Calculated properties

[harmonic transition-state theory on RPBE//rev-vdW-DF2] reaction Rh(CH2CHCHCH2)(Cp)* + O* → Rh(Cp)* + CH2CHCHCH2O* on Rh(111) (remark: an adsorbate's ring lies on the surface, and has nearly left its metal; DFT didn't follow the whole path): log10 k_fwd (s⁻¹ per site, unit coverages) at 200 °C = -14.2, log10 k_fwd (s⁻¹ per site, unit coverages) at 300 °C = -9.6, log10 k_fwd (s⁻¹ per site, unit coverages) at 400 °C = -6.3
[harmonic transition-state theory on optB88-vdW//rev-vdW-DF2] reaction MoH2(cyclo[C(CH2CH2)CHCHCHCH])(EtCp)* → MoH2(EtCp)* + cyclo[C(CH2CH2)CHCHCHCH]* on Mo(110) (remark: the same calculation in rev-vdW-DF2 missed its lab check on barriers; an adsorbate's ring lies on the surface, and has nearly left its metal): base-10 logarithm of the forward reaction rate constant in s⁻¹ at 200 °C = 10.3, base-10 logarithm of the forward reaction rate constant in s⁻¹ at 300 °C = 10.8, base-10 logarithm of the forward reaction rate constant in s⁻¹ at 400 °C = 11.1
[harmonic transition-state theory on rev-vdW-DF2] the reaction Ru(Me-amd)2* + O* → Ru(CH3NC(CH3)NCH2)(Me-amd)* + OH* on Ru(10-15), Me-amd: N,N'-dimethylacetamidinate (remark: this method missed its lab check on barriers; the barrier may be far too high, as the path may not begin at the reactant's lowest pose): log10 k_fwd (s⁻¹ per site, unit coverages) at 200 °C = -4.8, log10 k_fwd (s⁻¹ per site, unit coverages) at 300 °C = -1.8, log10 k_fwd (s⁻¹ per site, unit coverages) at 400 °C = 0.3, 300 °C reverse rate constant per site at unit coverages, log10(k/s⁻¹) = -0.5
[harmonic transition-state theory on RPBE//rev-vdW-DF2] reaction Ir(hfac)(CO)2* → Ir(CF3C(O)CC(CF3)O)(CO)2* + H* on Ir(111) precovered with 1.2 hfac per nm², 1.61 nm² cell, hfac: hexafluoroacetylacetonate (remark: may be too fast, as any rise to the separated fragments isn't counted): base-10 logarithm of the forward reaction rate constant in s⁻¹ at 200 °C = -3.4, base-10 logarithm of the forward reaction rate constant in s⁻¹ at 300 °C = -0.6, base-10 logarithm of the forward reaction rate constant in s⁻¹ at 400 °C = 1.4, base-10 logarithm of the reaction probability per incident gas molecule at 300 °C, if not blocked by the layer = -15.9